Compound  Case  Theory  Remark  Result
gaseous [In(SH)3]2  -  PBE0-D3(BJ)  -  minimum In-S distance from the central atom to a ligand 2.390 Å; longest In–S distance from central atom to ligand 2.600 Å; IAO partial charge of the central In atom 0.67 e; QTAIM atomic charge q(In) at the central atom 1.33 e; internuclear distance between the central atoms 3.507 Å
monolayer CuInP₂S₆ in the CuInP₂S₆-type structure  uniform polarization reversal at fixed lattice, at the transition state  r2SCAN+rVV10  not checked against measurements  length of the shortest In–S bond at the 6-coordinated In site 2.61 Å; longest In–S bond distance at the 6-coordinate In site 2.73 Å; length of the shortest Cu–S bond at the 6-coordinated Cu site 2.35 Å; longest Cu–S bond distance at the 6-coordinate Cu site 3.11 Å
monolayer In₂S₃ in the α-In₂Se₃ structure  relaxed from a polar start, fourfold metal below and sixfold above  r2SCAN+rVV10  not checked against measurements; another form is lower than the polar one  length of the shortest In–S bond at the 4-coordinated In site 2.38 Å; longest In–S bond distance at the 4-coordinate In site 2.51 Å; length of the shortest In–S bond at the 6-coordinated In site 2.54 Å; longest In–S bond distance at the 6-coordinate In site 2.77 Å